Simulation summary

At the PBEsol level, ScYO₃ in R-3, rhombohedral shows a calculated lowest direct band-gap energy E_dir of 4.541 eV.
According to PBEsol, K2Na2Cu4Te3Se in Cm has an isotropic aggregate VS of 2.113 km s⁻¹ and a Debye temperature derived from elastic moduli of 240.4 K.
At the PET-MAD-S 1.6 (machine-learned potential) level, HfFeIrIn in F-43m, cubic (+2.4% isotropic strain within the (110) plane) shows a volume of 16.4 Å³ per atom.
At the PBEsol level, RuCu₄ in I4/mmm, tetragonal shows a bulk resistivity at room temperature of 11.7 μΩ-cm.
At the r2SCAN level, HgGa4P4S in R3m shows a ΔHf of -0.47 eV/atom.
According to MACE-MPA-0 (machine-learned potential), Y₃GaN in Pm-3m, cubic (uniaxial [001] strain of +1.6%, laterally clamped) has an energy difference ΔE with respect to the unstrained lattice of 2.789 meV atom⁻¹ and a uniaxial tensile stress (negative in compression) of 2.544 GPa.
At the HSE06 level, PtIrAl₂ in I-4m2, tetragonal shows a calculated energy band gap of 0.00 eV.
According to DSH, Na2AgAsSe4 in I-4 (on the lattice of Na2AgAsS4) has a calculated lowest direct band-gap energy E_dir of 1.706 eV.